DFT results

Ti₂Sn₃ [P4/m] was studied in r2SCAN meta-GGA, where its square root of the Fermi-surface average of v_F² equals 1.86 10⁵ m/s, its plasma frequency along the a axis equals 1.91 eV, its ω_p (E ∥ b) equals 1.91 eV and its ħω_p,c equals 1.93 eV. Ba4SI3 [R-3m] was studied in r2SCAN meta-GGA, where its square root of the Fermi-surface average of v_F² equals 5.05 10⁵ m/s, its plasma frequency along the a axis equals 3.32 eV, its ω_p (E ∥ b) equals 3.32 eV and its ħω_p,c equals 2.47 eV. Within r2SCAN meta-GGA, YCo2B2 [I4/mmm] is found to have a square root of the Fermi-surface average of v_F² of 5.33 10⁵ m/s, a plasma frequency along the a axis of 3.90 eV, an ω_p (E ∥ b) of 3.90 eV and a ħω_p,c of 5.07 eV. SrNiGe₂ [Cmcm] was studied in r2SCAN meta-GGA, where its square root of the Fermi-surface average of v_F² equals 5.41 10⁵ m/s, its plasma frequency along the a axis equals 4.63 eV, its ω_p (E ∥ b) equals 3.16 eV and its ħω_p,c equals 5.40 eV. Within r2SCAN meta-GGA, NaCaPt₄ [F4̄3m] is found to have a square root of the Fermi-surface average of v_F² of 6.50 10⁵ m/s, a plasma frequency along the a axis of 4.41 eV, an ω_p (E ∥ b) of 4.41 eV and a ħω_p,c of 4.41 eV. AuIn [Pm3̄m] was studied in r2SCAN meta-GGA, where its square root of the Fermi-surface average of v_F² equals 13.76 10⁵ m/s, its plasma frequency along the a axis equals 9.48 eV, its ω_p (E ∥ b) equals 9.48 eV and its ħω_p,c equals 9.48 eV. Within r2SCAN meta-GGA, Hf₂Al [I4/mcm] is found to have a square root of the Fermi-surface average of v_F² of 3.40 10⁵ m/s, a plasma frequency along the a axis of 2.99 eV, an ω_p (E ∥ b) of 2.99 eV and a ħω_p,c of 4.67 eV. ordered W₀.₇₅Mo₀.₂₅ [Fm3̄m] was studied in r2SCAN meta-GGA, where its square root of the Fermi-surface average of v_F² equals 8.76 10⁵ m/s, its plasma frequency along the a axis equals 7.19 eV, its ω_p (E ∥ b) equals 7.19 eV and its ħω_p,c equals 7.19 eV.